Calculations on absorbed moisture (a single H2O, molecular or as two -OH groups) in amorphous indium-gallium-zinc oxide with a metal atom ratio of 3:1:2 (at a site beside a void where it rests at charge 0 as two hydroxyls, with O bonded to Zn at 1.90 Å, Zn at 1.96 Å, and O bonded to Zn at 1.93 Å, Zn at 2.04 Å, Zn at 2.13 Å) with HISS (remark: a learned potential made the glass; not checked against measurements, and a related check on crystals missed; one site in one model; includes a lasting rearrangement of the glass) yield a ΔE(molecule → 2 OH) of -1.42 eV.
Calculations on one extra H2O molecule (intact or dissociated into two OH groups) in a-InGaZnO<sub>4</sub> (cooling rate 3 K/ps) (averaged over void-adjacent sites) with HSE06 (remark: a learned potential made the glass; not checked against measurements, and a related check on crystals missed) yield a ΔE(molecule → 2 OH) of -0.47 eV.
Calculations on one added water molecule (whole or as two hydroxyls) in amorphous Ga2O3 (at a site beside a void where it rests at charge 0 as two hydroxyls, with O bonded to Ga at 1.88 Å, Ga at 1.95 Å, and O bonded to Ga at 1.99 Å, Ga at 2.03 Å) with HSE06 (relaxed in HSE06) (remark: a learned potential made the glass; not checked against measurements, and a related check on crystals missed; one site in one model; includes a lasting rearrangement of the glass) yield a ΔE(molecule → 2 OH) of -0.39 eV.
Calculations on one added water molecule (whole or as two hydroxyls) in amorphous In-Ga oxide (In:Ga = 1:2) (at a site beside a void where it rests at charge 0 as two hydroxyls, with O bonded to In at 2.20 Å, In at 2.42 Å, In at 2.51 Å, and O bonded to Ga at 1.94 Å, Ga at 2.00 Å) with HSE06 (relaxed in HSE06) (remark: a learned potential made the glass; not checked against measurements, and a related check on crystals missed; one site in one model) yield a ΔE(molecule → 2 OH) of -0.23 eV.
Calculations on one added water molecule (whole or as two hydroxyls) in amorphous In-Ga-Zn oxide (In:Ga:Zn = 1:3:2) (at a site beside a void where it rests at charge 0 as two hydroxyls, with O bonded to Zn at 1.94 Å, In at 2.14 Å, Zn at 2.39 Å, and O bonded to Zn at 2.04 Å, In at 2.18 Å, In at 2.42 Å) with HSE06 (remark: a learned potential made the glass; not checked against measurements, and a related check on crystals missed; one site in one model) yield a ΔE(molecule → 2 OH) of -0.42 eV.
With r²SCAN, we obtain for absorbed moisture (a single H2O, molecular or as two -OH groups) in amorphous indium-gallium-zinc oxide with a metal atom ratio of 5:1:6 (at a site beside a void where it rests at charge 0 as two hydroxyls, with O bonded to Zn at 2.01 Å, Zn at 2.18 Å, In at 2.21 Å, and O bonded to Ga at 2.04 Å, In at 2.35 Å, Zn at 2.38 Å) (remark: a learned potential made the glass; not checked against measurements, and a related check on crystals missed; one site in one model; includes a lasting rearrangement of the glass) a ΔE(molecule → 2 OH) of -0.54 eV.
Calculations on one added water molecule (whole or as two hydroxyls) in amorphous In-Zn oxide (In:Zn = 1:5) (at a site beside a void where it rests at charge 0 as two hydroxyls, with O bonded to Zn at 1.94 Å, Zn at 2.08 Å, Zn at 2.12 Å, and O bonded to Zn at 1.95 Å, Zn at 1.99 Å, Zn at 2.44 Å) with DD-PBE0 (remark: a learned potential made the glass; not checked against measurements, and a related check on crystals missed; one site in one model; includes a lasting rearrangement of the glass) yield a ΔE(molecule → 2 OH) of -0.92 eV.
With HISS, we obtain for one added water molecule (whole or as two hydroxyls) in amorphous In-Ga-Zn oxide (In:Ga:Zn = 2:1:2) (at a site beside a void where it rests at charge 0 as two hydroxyls, with O bonded to In at 2.19 Å, Zn at 2.24 Å, In at 2.28 Å, and O bonded to Zn at 2.07 Å, Zn at 2.15 Å, In at 2.23 Å) (remark: a learned potential made the glass; not checked against measurements, and a related check on crystals missed; one site in one model) a ΔE(molecule → 2 OH) of 0.00 eV.
Calculations on one added water molecule (whole or as two hydroxyls) in amorphous In-Ga oxide (In:Ga = 3:1) (at a site beside a void where it rests at charge 0 as two hydroxyls, with O bonded to In at 2.08 Å, In at 2.18 Å, and O bonded to Ga at 2.02 Å, In at 2.11 Å) with HSE06 (remark: a learned potential made the glass; not checked against measurements, and a related check on crystals missed; one site in one model) yield a ΔE(molecule → 2 OH) of -0.38 eV.